a-InGaZnO4 (6.9 OH/nm²), C atom (in C6H17HfN2O; bonded to 3 H and N; C-N 1.47 Å) of the adsorbed product of the step O-Hf(NEtMe)3* + H2O → O-Hf(NEtMe)2(OH)* + HNEtMe (earlier: Hf(NEtMe)4 binds at O-H and loses NEtMe as HNEtMe), adsorbate coverage of 0.86 per nm² | HSE06 ΔSCF on r²SCAN+rVV10 geometries (remark: not checked against measurements; one small patch, and a learned potential made the glass; the surface is metastable, as it has a lower form; the product may have lower forms) | core-level shift of C 1s, referenced to C bonded to 3 H and N in isolated Hf(NEtMe)4, mean of 4 such atoms -0.78 eV
Ga replacing Al near the interface between an Al2O3 overlayer and Al0.25Ga0.75N(0001), a-Al2O3/Al0.25Ga0.75N(0001) Ga-face, interface 1, 4.8 Å into the a-Al2O3, site bonded to 4 O | TASK (remark: one site in one model; shallow levels aren't counted) | preferred charge state in the p-type limit (Fermi level at the Al0.25Ga0.75N VBM) 0.00 e | stable charge state at the CBM of Al0.25Ga0.75N -2 e
the reaction (CH3)2NNH2* → CH3N(CH2)NH2* + H* on Ru(0001) precovered with 1.3 dmpd per nm², 1.59 nm² cell, dmpd: 2,4-dimethylpentadienyl | RPBE//rev-vdW-DF2 (remark: any barrier to entering the layer is left out) | transition-state energy relative to the gas-phase reactant 0.69 eV
baddeleyite-type hafnium oxide, Nb-S pair (Nb_{Hf}–S_{O}), charge -1, spin 1, on the O site with 3 Hf at a mean 2.08 Å, about C1 symmetry, nucleus: Hf with 6 O at 2.04 to 2.34 Å and 1 S at 2.37 Å, 4.41 Å from the atom with the most spin | DFT-HSE06 (remark: hardly checked against measurements for such a metal; the isotropic part lacks core polarization) | isotropic component of the ¹⁷⁷Hf hyperfine tensor 9.82 MHz | axial part (A∥ − A_iso)/2 of the ¹⁷⁷Hf hyperfine tensor 0.63 MHz